DFT results

Task: estimate the r²SCAN result for the Cu_Ni defect in Ni1 Si2 (Fm-3m, No. 225) (sublattice concentration 1/8).
Answer: mean density of states in a window of roughly ±0.4 eV centred on E_F 0.287 states/eV per atom

Task: estimate the r²SCAN result for the (110) surface of ScTaFeCo (P4mm) (4.3 Å film) (remark: doubtful: it includes the strain energy of another functional's geometry).
Answer: surface formation energy 2.05 J/m²

Q: What does LDA give for the neutral Li_i defect in Li2 Nb1 O6 Ta1 (R3, No. 146) (supercell size: 40 atoms)?
A: The largest host-atom relaxation distance is 0.427 Å.

Q: What does GGA-PBEsol give for the neutral V_O defect in Cu1 O1 (P42/mmc, No. 131) (Cu-rich environment, 32 atoms per supercell)?
A: The E_form is 0.86 eV.